First-principles data

With PBE, we obtain for NbTiO<sub>4</sub> (Cmmm) a DOS near E<sub>F</sub> (about ±0.2 eV) of 0.605 states/eV per atom.
Calculations on silicon(IV) sulfide (SiS<sub>2</sub>) (P2<sub>1</sub>/c) with LDA (remark: doubtful: it includes the strain energy of another functional's geometry) yield a formation energy from the elements of -0.7 eV per atom. When SiS2 (Ibam) is measured, the formation enthalpy is -250.6 kJ/mol (298 K).
Calculations on a two-dimensional structure of WSSe with HSEsol yield a calculated smallest valence-to-conduction band gap at the same k-point of 2.387 eV.
With PBE, we obtain for Mg<sub>2</sub>TiSiO<sub>6</sub> (R3) ([1-100] axis strained uniaxially by -1%) an average volume per atom of 10 Å^3/atom.
With PBEsol, we obtain for R8 elemental silicon (R-3) (+1% (0001) biaxial strain) a lowest q = 0 optical phonon frequency ν<sub>opt</sub> (minus sign if imaginary) of 122.2 cm^-1.
Calculations on ZrPt<sub>2</sub>CoSi<sub>4</sub> (Pm) with PBE yield a crystal density of 8.988 g/cm3, an average nearest-neighbor distance ⟨d<sub>NN</sub>⟩ of 2.402 Å, a unit cell dimension a of 6.075 Å, a b of 3.203 Å, a cell length c of 6.358 Å and a ∠(a, c) of the conventional cell of 102.9 degrees.
Calculations on Mg<sub>2</sub>GeO<sub>2</sub>Se<sub>2</sub> (Cm) with MACE-MPA-0 (machine-learned potential) yield a lowest q = 0 optical phonon frequency ν<sub>opt</sub> (minus sign if imaginary) of 20.08 cm^-1.
Calculations on ordered Sn<sub>0.25</sub>Si<sub>0.25</sub>Ge<sub>0.5</sub> (P-4m2) ([100] axis strained uniaxially by -1%) with GFN1-xTB (tight binding) yield a lowest q = 0 optical phonon frequency ν<sub>opt</sub> (minus sign if imaginary) of 47.87 cm^-1.
With PBEsol, we obtain for NiCu<sub>5</sub> (P4/mmm) (under uniaxial strain of +1% in the [100] direction, other dimensions fixed) an average nearest-neighbor distance ⟨d<sub>NN</sub>⟩ of 2.495 Å, a distance from nickel to the closest atom in its first coordination shell of 2.479 Å and a longest Ni bond length in the first coordination shell of 2.535 Å.
Calculations on NaBiSn2O6 (P4mm) (on the lattice of NaBiTi2O6) with PBE (remark: doubtful) yield a hole effective mass (harmonic mean over directions) of 0.902 mₑ.
With PBE, we obtain for zinc chromite (ZnCr<sub>2</sub>O<sub>4</sub>) (I4<sub>1</sub>/amd) (+2.25% (001) biaxial strain) a calculated bandgap of 1.4 eV.
With LDA, we obtain for rhombohedral lanthanum iron oxide (AFM, alternating (0001) planes) a net magnetic moment μ of 0.0 μ_B/atom. In experiments on LaFeO3 (orthorhombic perovskite, Pnma), the saturation moment per atom is 0.0088 μB (single crystal, in a saturating field, weak ferromagnetic moment of canted antiferromagnet).
Calculations on ZrReS<sub>2</sub>Te<sub>2</sub> (P-6m2) with PBE+D3(BJ) yield a formation energy from the elements of -0.7 eV per atom.
With PET-OMAD-S (machine-learned potential), we obtain for CdSbSnI (Pmmn) an average volume per atom of 30 Å^3/atom.
With PBEsol, we obtain for YBCO (YBa2Cu3O7) (-3% biaxial strain in the (010) plane) a longest Y bond length in the first coordination shell of 2.389 Å and a (010) out-of-plane strain of 2.633 %.
With rev-vdW-DF2, we obtain for InGaSb2 (P3m1) (remark: without LO-TO splitting) a highest optical phonon frequency at Γ of 200 cm^-1.
With PBEsol, we obtain for PbSi<sub>3</sub>C<sub>2</sub>Ge<sub>2</sub> (P3m1) an average volume per atom of 17 Å^3/atom.
With PBE, we obtain for TaNbMo<sub>2</sub>As<sub>4</sub> (Pm) (-2.4% (001) biaxial strain) a DOS near E<sub>F</sub> (about ±0.2 eV) of 0.578 states/eV per atom, a strain energy per atom of 12.60 meV/atom and an average in-plane stress (tensile positive) of -4.958 GPa.
Calculations on carbon (C) (Fd-3m) ([001] axis strained uniaxially by -3%) with non-SCC DFTB (tight binding) yield a strain energy per atom of 17.45 meV/atom and a tension-positive uniaxial stress of -32.85 GPa.
With LDA, we obtain for Rb<sub>2</sub>SnBr<sub>4</sub>Cl<sub>2</sub> (I4/mmm) an average volume per atom of 29 Å^3/atom.
Calculations on Lu4ZrO4Se4 (C2/m) with MACE-MPA-0 (machine-learned potential) yield an average volume per atom of 19 Å^3/atom.
Calculations on hexagonal Na3Sb (P63/mmc) with r2SCAN yield a crystal density of 2.727 g/cm3, an average nearest-neighbor distance ⟨d<sub>NN</sub>⟩ of 3.112 Å, a unit cell dimension a of 5.319 Å, a cell length c of 9.480 Å and a mean distance between the Na site and its first-shell neighbors of 3.380 Å. When Na3Sb (P63/mmc) is measured, the density is 2.67 g/cm³ (Na3As type) and a = 5.355, c = 9.496 Å (Na3As type).
With PET-OMat-S (machine-learned potential), we obtain for wurtzite indium mononitride ([1-100] axis strained uniaxially by -0.75%) a strain energy per atom of 0.432 meV/atom and a tension-positive uniaxial stress of -1.156 GPa.
Calculations on Ga2PAs (Cm) (-1.5% uniaxial strain along [100]) with WC yield a strain energy per atom of 1.818 meV/atom and a tension-positive uniaxial stress of -1.774 GPa.